formula	symmetry	system	functional	remark	MLIP energy of adjacent coadsorbed H2O fragments (MLIP-relaxed structures) [eV]
Ti5Al2C3	R-3m	(0001) surface	PET-MAD, on structures that it relaxed and DFT didn't	on the Ti side of (0001), next to Ti	-4.66